DFT results

Compound & Space group & System & Theory & Remark & Axial ⁹¹Zr hyperfine coupling b (A∥ = a + 2b) [MHz] \\
\hline
monoclinic zirconia & #14 & Al$_{\mathrm{Zr}}$-H$_{\mathrm{i}}$ associate, charge -1, spin 1/2, about C1 symmetry, nucleus: Zr with 7 O at 2.07 to 2.32 Å, 3.32 Å from the atom with the most spin & DD-PBE0 on HSE06 geometries & hardly checked against measurements for such a metal; this charge is never the stable one; the orbital term is left out, and may be large; the isotropic part lacks core polarization & -2.33 \\
HZO & #7 & Y$_{\mathrm{Zr}}$-H$_{\mathrm{i}}$ associate, polar orthorhombic phase, Hf and Zr in alternate (001) planes, charge +1, spin 1/2, about C1 symmetry, nucleus: Zr with 7 O at 2.07 to 2.20 Å and 1 H at 2.43 Å, 3.2 Å from the atom with the most spin & r2SCAN on HSE06 geometries & a lower, rearranged state exists; the isotropic part lacks core polarization; in a test radical the isotropic part was over 25% off the all-electron value & -0.23 \\
wurtzite aluminum nitride & - & Zr$_{\mathrm{Al}}$-H$_{\mathrm{i}}$ associate, charge +1, spin 1/2, about Cs symmetry, nucleus: Zr with 5 N at 2.04 to 2.90 Å and 1 H at 2.09 Å, part of the defect, 2.09 Å from the atom with the most spin & r2SCAN on HSE06 geometries & this charge is never the stable one; the isotropic part lacks core polarization; in a test radical the isotropic part was over 25% off the all-electron value & -13.7 \\
ZrSiO4 & I41/amd & La on Zr's site next to a vacancy of O, charge -2, spin 1/2, about Cs symmetry, nucleus: Zr with 7 O at 2.13 to 2.32 Å, with the most spin & DD-PBE0 on HSE06 geometries & hardly checked against measurements for such a metal; the orbital term is left out, and may be large; the isotropic part lacks core polarization & -19.3 \\